First-principles data

At the hybrid DFT (HSE06) level, Ti3Au3Zn3AlGa2 (space group P-1) shows a DOS within ~0.4 eV of EF of 0.446 states/eV per atom, a largest normal-mode wavenumber at the simulation cell's Brillouin-zone center of 336.9 cm-1 and a ΔH_mix relative to TiAuZnGa (Pmmm) and TiAuZnAl (Pmmm) of 0.568 meV atom⁻¹.
At the HISS level, Hf2TaS5Te (space group P1) shows a DOS within ~0.4 eV of EF of 0.266 states/eV per atom.
At the TM level, Lu replacing Ru in RuB2 (space group Pmmn) (1 out of 8) shows a DOS within ~0.4 eV of EF of 0.284 states/eV per atom.
According to GAM, Pb replacing Ga in AuGa (space group Pnma) (1 out of 16) has a DOS within ~0.4 eV of EF of 0.291 states/eV per atom.
According to DFT (r2SCAN), In replacing Si in Mo6GaSi (space group Pm-3) (1 out of 4) has a DOS within ~0.4 eV of EF of 0.461 states/eV per atom.
At the vdW-DF3-opt2 level, Ni replacing Co in Sc2CoAl3 (space group P63/mmc) (Ni doping level: 25%) shows a DOS within ~0.4 eV of EF of 0.791 states/eV per atom.
According to DFT (LDA), LaMnIn5 (space group P4/mmm) has a DOS within ~0.4 eV of EF of 0.671 states/eV per atom, a spin polarization near the Fermi level of -34.40 % and a maximum spin magnetic moment on a single atom of 2.699 Bohr magnetons.
According to DFT (r2SCAN), elpasolite Cs2NaErCl6 (remark: doubtful: the cells may be in different spin or electronic states, so their differences needn't come from the stated change) has a DOS within ~0.4 eV of EF of 0.422 states/eV per atom.
At the HISS level, PtPd3Bi8 (space group R-3) shows a DOS within ~0.4 eV of EF of 0.341 states/eV per atom.
At the WC level, neutral Pt on the Si site in Zr2PtSi2 (space group Immm) (35-atom host supercell) shows a DOS within ~0.4 eV of EF of 0.562 states/eV per atom.
At the hybrid DFT (HSE06) level, a neutral Pd vacancy (site 3 of 3) in La2Pd4Ga3Si (space group C222) (30-atom cell) shows a DOS within ~0.4 eV of EF of 0.500 states/eV per atom.
According to hybrid DFT (HSE06), a neutral Zn-on-Ti antisite (site 2 of 5) in Ti12ZnGa3 (space group P4/mmm) (32-atom cell) has a DOS within ~0.4 eV of EF of 0.706 states/eV per atom.
At the DFT (r2SCAN) level, the neutral Co vacancy in ScCoP (space group P31m) (27-atom host supercell) shows a DOS within ~0.4 eV of EF of 0.309 states/eV per atom, a spin polarization near the Fermi level of -36.71 %, a cell spin magnetic moment of 8.483 Bohr magnetons and a maximum spin magnetic moment on a single atom of 1.312 Bohr magnetons.
At the r²SCAN+SOC level, Ru10Pd2Ga11Pb (space group P1) shows a DOS within ~0.4 eV of EF of 0.485 states/eV per atom.
At the DFT (r2SCAN) level, Au replacing Pt in TiPtSi (space group P63mc) (1 out of 12) shows a DOS within ~0.4 eV of EF of 0.423 states/eV per atom.
At the AM05 level, Lu replacing Mo in beta-MoGe2 (1 out of 9) shows a DOS within ~0.4 eV of EF of 0.301 states/eV per atom.
At the DFT (r2SCAN) level, Bi replacing Se (next to 3 Li, 2 Mn and 1 Sc) in Li2ScMnSe4 (space group P2/m) (1 out of 16) shows a DOS within ~0.4 eV of EF of 0.192 states/eV per atom, a spin polarization near the Fermi level of 78.43 %, a cell spin magnetic moment of 15.01 Bohr magnetons and a maximum spin magnetic moment on a single atom of 4.170 Bohr magnetons.
At the DFT (LDA) level, the neutral La vacancy in LaFeSi3 (space group I4mm) (25-atom host supercell) (remark: doubtful: the average over energy may be far from the value at the Fermi level itself, and can even change the other way) shows a DOS within ~0.4 eV of EF of 0.581 states/eV per atom.
According to HISS, Hf2Ti2GeSi7 (space group C2) has a DOS within ~0.4 eV of EF of 0.250 states/eV per atom.
At the DFT (LDA) level, D019 WIr3 (space group P63/mmc) shows a DOS within ~0.4 eV of EF of 0.562 states/eV per atom.
At the hybrid DFT (HSE06) level, Si replacing P (site 2 of 2) in B7N5P2 (space group R3m) (Si doping level: 25%) (remark: doubtful: the cell isn't fully relaxed) shows a DOS within ~0.4 eV of EF of 0.054 states/eV per atom.
At the DFT (r2SCAN) level, Ti4N5 (space group I4/m) shows a DOS within ~0.4 eV of EF of 0.248 states/eV per atom.
According to r²SCAN+rVV10, a neutral Ca vacancy in CaCoNiSi2 (space group I-4m2) (25-atom cell) has a DOS within ~0.4 eV of EF of 0.600 states/eV per atom.
At the DFT-PBEsol level, TiTaSn4 (space group I4/mcm) shows a DOS within ~0.4 eV of EF of 0.669 states/eV per atom.